Simulation summary

PdNiSiGe in Pm, superlattice with a 1 + 1 repeat
functional: LDA
near-Fermi-level density of states (DOS, window half-width ≈ 0.4 eV): 0.311 states/eV per atom

Zr₃Nb₃Hg₂ in R3̄, superlattice with a 2 + 2 repeat
functional: SevenNet-0 (machine-learned potential)
ΔEf: 0.02 eV/atom

Bi₂AlRuO₆ in R3, superlattice with a 1 + 1 repeat
functional: r²SCAN
largest atomic spin magnetic moment: 0.763 μB

MgZnTe₂ in P4̄m2
functional: GGA-PBEsol
CBM effective mass: 0.13 mₑ

PbBi₂Te₄, two-dimensional structure, two stacked monolayers, same orientation, tellurium above deeper-lying tellurium
functional: HSE
theoretical band-gap energy: 0.96 eV

Sr₂TaSnO₆ in P4/mmm
functional: GGA-PBEsol
volume: 13.5 A^3/atom

KNaAu₂ in P4/mmm
functional: GGA-PBE
G_VRH: 9.79 GPa
E_Hill: 25.27 GPa
elastic tensor component C11: 24.59 GPa
elastic tensor component C12: 17.43 GPa
elastic tensor component C13: 14.17 GPa
elastic tensor component C33: 42.89 GPa

Zr₂Ta₂C₂PN in P4/mmm, superlattice with a 3 + 3 repeat
functional: LAK
remark: doubtful: it includes the strain energy of another functional's geometry
ΔEf: -0.73 eV/atom

Zr₂MoWN₄ in P6̄m2, superlattice with a 3 + 3 repeat
functional: GGA-PBE
theoretical density: 8.323 g/cm³
average nearest-neighbour interatomic distance: 2.120 Å
a: 3.671 Å
cell length c: 26.57 Å
mean separation ⟨d⟩ between tungsten and its 5 closest neighbors: 2.149 Å
mean separation ⟨d⟩ between molybdenum and its 5 closest neighbors: 2.166 Å

TaNbCN in P3m1
functional: GGA-PBE
near-Fermi-level density of states (DOS, window half-width ≈ 0.4 eV): 0.504 states/eV per atom

SrPdPt in Imma, 1 + 1 superlattice
functional: vdW-DF2
near-Fermi-level density of states (DOS, window half-width ≈ 0.4 eV): 0.474 states/eV per atom

rutile TiO₂
functional: LDA
theoretical band-gap energy: 1.83 eV
measured: band gap 3.0 eV (rutile, direct)

Ba2ZrPbO6 in P4/mmm, 1 + 1 superlattice
functional: GGA-PBE
remark: doubtful: the gap is so narrow that the bands may be inverted
hole effective mass (harmonic mean over directions): 1.545 mₑ

K2PtSe2 in Immm
functional: r²SCAN
remark: doubtful: it includes the strain energy of another functional's geometry
ΔEf: -1.06 eV/atom

Mn₆ZnHgCN in P4/mmm, superlattice with a 2 + 2 repeat
functional: MACE-MPA-0 (machine-learned potential)
G_VRH: 75.16 GPa
E_Hill: 189.0 GPa
elastic tensor component C11: 221.3 GPa
elastic tensor component C12: 82.54 GPa
elastic tensor component C13: 83.93 GPa
elastic tensor component C33: 224.5 GPa

CuAu-ordered InGaSb₂
functional: GGA-PBE
volume: 33.2 A^3/atom